First-principles data

[PBEsol (partly with r2SCAN force constants) + T-matrix and Boltzmann transport] 4H-carborundum, point defect H_{C}, polytype 4H, site C(k), defect charge +1, H off-site after relaxation, free-carrier scattering excluded, 1E20 defects/cm3 (remark: the same calculation in r2SCAN missed its lab check on dopants that give free carriers; the defect's scattering is probably a little low; from a small supercell, whose images affect the defect strongly; rough, as an atom is too loosely held to be harmonic): mode-averaged phonon-defect scattering rate at 2 THz with only the interatomic force constants (IFCs) perturbed = 7.5 ns⁻¹, mode-averaged phonon-defect scattering rate at 3 THz with only the interatomic force constants (IFCs) perturbed = 270 ns⁻¹, mode-averaged phonon-defect scattering rate at 4 THz with only the interatomic force constants (IFCs) perturbed = 120 ns⁻¹, mode-averaged phonon-defect scattering rate at 6 THz with only the interatomic force constants (IFCs) perturbed = 210 ns⁻¹, mode-averaged phonon-defect scattering rate at 8 THz with only the interatomic force constants (IFCs) perturbed = 140 ns⁻¹, mode-averaged phonon-defect scattering rate at 12 THz with only the interatomic force constants (IFCs) perturbed = 110 ns⁻¹